Computed values

CoIrRu16 (space group C2/m) / WC (remark: doubtful: it includes the strain energy of another functional's geometry) / energy of mixing ΔE_mix (reference states: IrRu₈ and CoRu₈, both in space group I4/mmm): 2.018 meV/atom